First-principles data

We ran DFT-PBEsol on Si on the B site (SiB) in Mg$_3$BN$_3$ in P4/mmm (site fraction 1/8) and found that its calculated widest band gap in the vicinity of the Fermi level is 0.515 eV and its calculated energy gap between occupied and unoccupied states is 0.000 eV.